Calculated properties

AuCu14Zn (Amm2, #38), neutral interstitial C atom, 48-atom supercell | HSE | average DOS within approximately ±0.4 eV of the Fermi level 0.227 states/eV per atom
barium disilicide (P6/mmm, #191), substitutional Pd on the Si site, substitution level 1/24 | r²SCAN | average DOS within approximately ±0.4 eV of the Fermi level 0.437 states/eV per atom